r2SCAN on HSE06 geometries gives C on O's site next to N on O's site in β-Ga2O3 (C2/m) (charge 0, spin 1/2, on the O site with 3 Ga at a mean 1.87 Å and the O site with 3 Ga at a mean 1.87 Å, about Cs symmetry, nucleus: Ga with 3 O at 1.83 to 1.84 Å and 1 N at 1.97 Å, 2.75 Å from the atom with the most spin, mean of 2 alike) (remark: this charge is never the stable one; the isotropic part lacks core polarization; in a test radical the isotropic part was over 25% off the all-electron value) a ⁶⁹Ga isotropic hyperfine coupling of 189 MHz and a ⁶⁹Ga anisotropic hyperfine parameter b (A∥ = a + 2b) of 11.8 MHz.
HSE06 predicts that Ga on Zn's site next to Zn on Ga's site in InGaZnO4 (P2/m) (Ga and Zn ordered in rows, charge +1, spin 1/2, about C1 symmetry, nucleus: Ga with 4 O at 1.86 to 1.90 Å, part of the defect, 4.17 Å from the atom with the most spin) (remark: the isotropic part lacks core polarization) has a ⁶⁹Ga isotropic hyperfine coupling of -2.55 MHz and a ⁶⁹Ga anisotropic hyperfine parameter b (A∥ = a + 2b) of 0.21 MHz.
PBEsol on HSE06 geometries gives F on N's site next to a vacancy of Ga in wurtzite GaN (P63mc) (charge +2, spin 3/2, about Cs symmetry, nucleus: Ga with 4 N at 1.93 to 1.94 Å, 1.93 Å from the atom with the most spin, mean of 2 alike, the lower in isotropic coupling's size of 2 such) (remark: a state with opposed spins is lower; the ground state is unsure; the isotropic part lacks core polarization) a ⁶⁹Ga isotropic hyperfine coupling of -31.2 MHz and a ⁶⁹Ga anisotropic hyperfine parameter b (A∥ = a + 2b) of -0.77 MHz.
r2SCAN on HSE06 geometries gives the complex formed by an As vacancy and N on the As site in zinc blende GaAs (F-43m) (charge 0, spin 1/2, about C1 symmetry, nucleus: Ga with 1 N at 2.04 Å and 3 As at 2.49 to 2.50 Å, 3.41 Å from the atom with the most spin) (remark: this charge is never the stable one; the isotropic part lacks core polarization; in a test radical the isotropic part was over 25% off the all-electron value) a ⁶⁹Ga isotropic hyperfine coupling of 95.2 MHz and a ⁶⁹Ga anisotropic hyperfine parameter b (A∥ = a + 2b) of 4.65 MHz.